crystal, space group, case, theory, electron band mass [m_0]
monoclinic Cd2HgZnS4, Pm, +1.5% biaxial strain in the (001) plane, DFT (PBEsol), 0.09